First-principles data

With DFT-HSE06, we obtain for an N-vacancy–2F complex near the interface of a Si2N2O overlayer on Si(001) (0.2 Å into the Si from interface 1) (remark: one site in one model; not checked against measurements) a −ΔE for the capture of 2 free F atoms, with q = -1 before and after capture of 9.29 eV and an E_b(2 F), free-atom reference, positive if bound, E_F at E_C(Si) of 9.76 eV. With optB88-vdW on rev-vdW-DF2 geometries, we obtain for an ordered monolayer of the phosphonic acid C10H6F17O3P (R-PO(OH)2 → RPO3H* + ½ H2, R = 1H,1H,2H,2H-perfluorodecyl) on pristine (0001) facet of Ru (2.27 molecules per nm², 1 per cell) (remark: this kind of calculation missed its lab check; such changes were mostly too negative; noisy by about 0.05 eV) a change in work function after coating (Δφ) of -0.71 eV. Calculations on tetragonal (P42/nmc) ZrO2 with Ga on 3.12% of the cation sites and V on 3.12% of the cation sites (stress-free, one quasi-random Zr30GaVO64 cell) with r2SCAN+rVV10 (remark: not checked against measurements) yield a VRH bulk modulus of 190 GPa and a polycrystalline shear modulus in the Hill approximation of 61 GPa. With r2SCAN+rVV10, we obtain for the reaction Si-O + CH3OH → Si-OCH3 + H-O of one molecule with one Si-O bond in B/P co-doped amorphous silica (3 B and 2 P per 14 Si, Si28B6P4O75 supercell) (mean over 3 typical bonds) (remark: barely checked against measurements; the glass is a bond-switching model; probably about 0.2 eV too low, to judge by coupled cluster on molecules; at some sites a higher saddle may lie on the way) an E_TS (vs. free gas + empty glass) of 1.64 eV and a ΔE‡ relative to the molecule's lowest minimum beside the bond of 1.58 eV. With r2SCAN on r2SCAN+rVV10 geometries, we obtain for a Cl atom (bonded to Hf, and to Al of the surface; accepting an H bond from O; one of 2 alike) of intact adsorbed HfCl4 on hydroxylated (1-102) surface of α-Al2O3 with OH coverages of 4.1 nm⁻² (terminal) and 4.1 nm⁻² (bridging) (coverage 0.82 per nm²) (remark: a bond of the surface opens) a Bader atomic charge q(Cl) in the electronic ground state of -0.74 e, a q_Bader(Cl) with the core hole (hole charge included) of -0.02 e, an adsorbate Bader electron gain in the core-hole state (overstates charge transfer) of 0.19 and a range of initial-state Cl 2p3/2 core-level shifts among like atoms (max − min) of 0.15 eV. With r2SCAN ΔSCF on r2SCAN+rVV10 geometries, we obtain for a surface Ni atom (bonded to 5 Si, and to F of the adsorbate; 0.3 Å above the adsorbate-free surface's top heavy atom) beside intact adsorbed TaF5 on pristine NiSi(010) in the Pnma setting with b as the smallest lattice parameter (coverage 0.89 per nm²) (remark: its lab check passed, but had no case like this; the thin slab distorts; the surface is metastable, as it has a lower form; partly dissociated, with a bond stretched by over 18%; its calibration, in a metal, may not carry over; at best metastable, as a reacted form is lower) a BE(Ni 2p3/2) relative to the Fermi edge with single-line experimental calibration of 852.72 eV. With LAK ΔSCF on r2SCAN geometries, we obtain for an O atom (neighbours Ga at 1.83 Å (which has 4 O), In at 2.08 Å (6 O), In at 2.12 Å (5 O); 2.74 Å from the defect) at interstitial H (charge -1; as H on metal; nearest metals Zn at 1.6 Å, In at 2.4 Å, Ga at 2.9 Å, In at 3.0 Å and In at 3.0 Å) in non-crystalline In–Ga–Zn oxide with [In]:[Ga]:[Zn] = 4:1:1 (remark: not checked against measurements; a learned potential made the glass; usually not the lowest form at this charge; without the cell's charged background, about 0.2 eV higher per unit of positive charge) an O 1s chemical shift in binding energy, referenced to the average of all O sites in the defect-free film of -0.13 eV. With transition-state theory with Eckart tunneling on ωB97M-V//ωB97X-D3(BJ), we obtain for the gas-phase protolysis TaH3Cp2 + HBr → TaH2Cp2Br + H2 (remark: this method missed its lab check on rates) a log10 of the high-pressure-limit rate constant (cm³ molecule⁻¹ s⁻¹) at 100 °C of -19.9, a log10 of the high-pressure-limit rate constant (cm³ molecule⁻¹ s⁻¹) at 200 °C of -18.3, a log10 of the high-pressure-limit rate constant (cm³ molecule⁻¹ s⁻¹) at 300 °C of -17.2 and a log10 of the high-pressure-limit rate constant (cm³ molecule⁻¹ s⁻¹) at 400 °C of -16.4. With HSE06-D3(BJ)//r2SCAN+rVV10 with a ωB97M-V cluster correction, we obtain for the reaction O-H* + AlMe3 → O-AlMe2* + CH4 (first ligand exchange) on OH-terminated 4H-SiC(0001) with one OH per surface Si (0.98 nm² cell) (remark: r2SCAN+rVV10 missed its lab check on barriers; a lower path may exist; on the hexagonally stacked one of this polytype's two terraces) an E_act (adsorbed reactants → TS) of 0.63 eV, a transition state energy E_TS referenced to the non-interacting reactants of -0.17 eV, an E_a,rev (from adsorbed products) of 2.44 eV and a largest energy rise from any state to any later state along the reaction coordinate, including product desorption of 0.63 eV. With transition-state theory on HSE06-D3(BJ)//r2SCAN+rVV10, we obtain for the etch step Cl2(g) → Cl (on a further Si and a further Si) + Cl (on the site's own Si), with the surface's Si-Si parted (the first reaction of Cl2 near the Si-Si back bond of (*Si)2SiF2; once the site has reacted with 1 F2) on dimerized Si(100)-(2×1) with one terminal Si-F bond per dimer atom (1.18 nm² cell) (remark: r2SCAN+rVV10 missed its lab check on barriers; a lower path may exist; another bond may react more easily) a log10 of the reaction rate per free site in s⁻¹ from the gas phase at 1 Torr and 25 °C of -4.9, a log10 of the reaction rate per free site in s⁻¹ from the gas phase at 1 Torr and 250 °C of -1.9, a log10 of the reaction rate per free site in s⁻¹ from the gas phase at 1 Torr and 600 °C of -0.2, a base-10 logarithm of the first-order rate constant in s⁻¹ for reaction of the adsorbed reactant at 25 °C of 1.8 and a base-10 logarithm of the first-order rate constant in s⁻¹ for reaction of the adsorbed reactant at 250 °C of 6.0. Calculations on a Ga–Zr defect pair (GaIn–ZrIn) in bixbyite indium sesquioxide (charge +1, on the In site with 6 O at 2.18 Å and the In site with 6 O at 2.13 to 2.23 Å, atom: Ga with 6 O at 2.02 to 2.11 Å, part of the defect) with DFT-r2SCAN yield a ground-state q_Bader(Ga) of 1.96 e. With r2SCAN+rVV10, we obtain for the reaction Al-O + H2 → Al-H + H-O of one molecule with one Al-O bond in amorphous-phase Al2SiO5 (at one 1.87 Å bond picked as typical, with the attacked Al bonded to 5 O, and the leaving O to 4 Al at angles of 84°, 123° and 138° to the bond, with the molecule beside it, before it reacts) (remark: a learned potential made the glass) a distance between the attacked Al and the leaving O of 1.88 Å, an Al(attacked)–H(attacking, from the molecule) distance of 3.18 Å, a H(attacking)–H(transferred) distance of 0.75 Å and an O(leaving)–H(transferred) distance of 2.63 Å. Calculations on the Si-Si bond-breaking attack of OH⁻(aq) on the SiH2F-SiH3 cluster model of silicon (3 further explicit waters, etchant at 1 mol/L, an alternative to the lowest path found, associative path) with DLPNO-CCSD(T)/CBS//B3LYP-D4 plus ωB97M-V/SMD solvation (remark: this method missed its lab check; rough, as a constrained structure stands in for a saddle) yield a largest free energy barrier at 25 °C measured from the reactants or any preceding minimum of 34.2 kJ/mol. Calculations on outward diffusion of P at the Al-terminated Al3Ta(110) surface (1.4 P atoms/nm², from its most stable site 2.15 to 5 Å deep to that on the surface) with rev-vdW-DF2 (remark: not checked against measurements; metastable, as a structure with a displaced host atom lies over 1 eV lower; the saddle leads to a state with a displaced host atom; not the effective barrier, as the route passes a lower minimum that would trap the atom) yield an E_TS − E_IS without zero-point energy of 0.27 eV. With ωB97X-D3(BJ), we obtain for the gas-phase ligand exchange Sc(N(CH3)2)3 + Si2H6 → ScH(N(CH3)2)2 + CH3N(CH3)SiH2SiH3 a distance between the newly bonded Sc and H atoms in the first product of 1.87 Å, a Mayer bond order (MBO) of the newly formed Sc–H bond in the first product of 0.95, a first product's Hirshfeld charge on scandium of 0.64 e, a Si-N distance (new bond, second product) of 1.72 Å, a Mayer bond index for the Si-N bond formed in the second product of 1.12 and a net charge on the second product's reaction-site silicon from Hirshfeld population analysis of 0.26 e. With RPBE//rev-vdW-DF2, we obtain for the reaction H2* + F* → HF* + H* on Mo(321) precovered with 10.8 F per nm² (1.11 nm² cell) (remark: it binds differently on the clean surface) an E_TS(covered) − E_TS(clean), both relative to the gas phase of 1.53 eV. With r2SCAN on r2SCAN+rVV10 geometries, we obtain for a C atom (in C4H10AlO; bonded to 3 H and Al) of the adsorbed product of the step AlMe2(OiPr) → AlMe(OiPr)* + Me* on pristine tungsten (110) substrate (coverage 0.88 per nm²) (remark: the product may have lower forms; a charge-transfer final state, so the main line may lie higher) a q_Bader(C) with the core hole (hole charge included) of -1.36 e and an adsorbate Bader electron gain in the core-hole state (overstates charge transfer) of 0.80. Calculations on the ligand transfer F* + SiF3Cl → Cl* + SiF4, which hands Cl to a top Zn atom (originally bonded to 4 F and 1 O) on fluorinated wurtzite ZnO (10-10) surface with an F coverage of 11.9 nm⁻² (1.34 nm² cell) with HSE06-D3(BJ)//r2SCAN+rVV10 (remark: not checked against measurements; other bonds change too; the surface is metastable, as it has a lower form) yield a reaction energy from the separated reactants to the adsorbed products, before desorption of -0.80 eV. Calculations on a Zn atom (bonded to 4 O at 1.93 to 2.07 Å) in amorphous gallium-zinc oxide (1:2 Ga:Zn) (defect-free, quenched sample 6) with DFT-r2SCAN (remark: such values missed their lab check; a learned potential made the glass) yield a C_Q(⁶⁷Zn) of 21.1 MHz and an electric-field-gradient (EFG) asymmetry η of 0.28. With HSE06-D3(BJ)//r2SCAN+rVV10, we obtain for the etch step (*O)3Si(OH) + HCl(g) → (*O)2SiCl(OH) + *OH (HCl breaking the Si-O back bond) on amorphous SiO2 with a surface concentration of 1.4 free –OH sites/nm² (at the Si that starts bonded to O at 1.62, O at 1.63, O at 1.65 and O at 1.66 Å, whose 1.66 Å bond breaks, 1.45 nm² cell) (remark: one patch of a glass that a learned potential made; one site of one small amorphous model; the surface is metastable, as it has a lower form) a calculated E_gap (thin slab, incl. surface states, before reaction) of 6.90 eV, an E_HOMO (slab, before reaction, vs. vacuum) of -8.95 eV, an E_LUMO − E_vac of the slab before reaction of -2.05 eV, a calculated energy gap E_g of the thin slab with its surface states at the transition state of 5.85 eV and a calculated HOMO–LUMO gap of the thin slab with the reaction products adsorbed, including surface states of 7.13 eV. With LAK on r2SCAN geometries, we obtain for a Ga atom (bonded to 5 O; 2.66 Å from the defect) at interstitial H (charge -1; as a hydroxyl; nearest metals Ga at 2.4 Å, In at 2.4 Å, Ga at 2.5 Å, Zn at 2.6 Å and Ga at 2.7 Å) in non-crystalline In–Ga–Zn oxide with [In]:[Ga]:[Zn] = 1:4:1 (remark: such values missed their lab check; a learned potential made the glass; metals trap two of the electrons, and in HSE06 such forms are almost never as stable as charge +1) a C_Q(⁷¹Ga) of -12.8 MHz. With LAK on r2SCAN geometries, we obtain for an O atom (bonded to 2 In and 1 Ga; 3.51 Å from the defect) at an O vacancy (charge +2; the missing O was bonded to 3 In; nearest metals In at 1.8 Å, In at 2.1 Å, In at 2.5 Å, In at 3.3 Å and Ga at 3.3 Å) in amorphous indium-gallium oxide (2:1 In:Ga) (remark: such values missed their lab check; a learned potential made the glass; includes a lasting rearrangement of the glass) a ¹⁷O NMR quadrupolar coupling parameter C_Q of 3.86 MHz. With DFT-HSE06, we obtain for Gd replacing In (GdIn) in InAl3As4 [P-43m] (an ordered alloy, with the pure elements as reservoirs) (remark: the guest's 4f shell is frozen; not checked against measurements) an E_form (E_F at midgap) of -0.72 eV, a ground-state defect charge for E_F − E_V = E_g/2 of 0.00 e and a formation energy at the VBM for charge state 0 of -0.72 eV. Calculations on a Zn atom (bonded to 4 O; 2.42 Å from the defect) at interstitial H (charge +1; as a hydroxyl; nearest metals Zn at 2.2 Å, Ga at 2.3 Å, Zn at 2.4 Å, Zn at 2.6 Å and Ga at 2.6 Å) in amorphous gallium-zinc oxide (1:1 Ga:Zn) with HSE06 on r2SCAN geometries (remark: such values missed their lab check; a learned potential made the glass) yield a C_Q(⁶⁷Zn) of 18.0 MHz.